Computed values

compound; system; functional; remark; result
Se_N substitutional at an N dangling-bond site with two Si and one Al neighbour, near a Si3N4/polar-face Al0.25Ga0.75N interface; 1.1 Å into the amorphous Si3N4 from interface 1, the metal face, (0001), of Al0.25Ga0.75N against Si3N4; TASK; "one site in one model; one charge is only metastable; the glass itself may hold the carrier; the carrier is trapped on other atoms nearby; the same calculation in HSE06 missed its lab check"; E(+1/0) − E_V, with E_V of Al0.25Ga0.75N 0.44 eV
an O vacancy with added N near the interface of SiO2 on the polar faces of Al0.25Ga0.75N; 1.0 Å into the amorphous SiO2 from interface 1, the metal face, (0001), of Al0.25Ga0.75N against SiO2; TASK; "one site in one model; the same calculation in HSE06 missed its lab check"; "E(+2/+1) − E_V, with E_V of Al0.25Ga0.75N 0.18 eV; E(+1/0) − E_V, with E_V of Al0.25Ga0.75N 0.57 eV; E(0/-1) − E_V, with E_V of Al0.25Ga0.75N 2.27 eV"